TiMo6 (R-3m) by DFT-r2SCAN → width of hyperbolic range 0.00 eV, mean interband ε2 from 800 to 2500 nm 50
Tl2KRbO2 (Cm, monoclinic) by DFT-r2SCAN → electron density of states mass 0.69 m_e, effective density of conduction states at 300 K 1.4e+19 per cm³, distance to the next conduction band 1.28 eV, hole mass 1.8 m_e, hole density of states mass 3.3 m_e, effective density of valence states at 300 K 1.5e+20 per cm³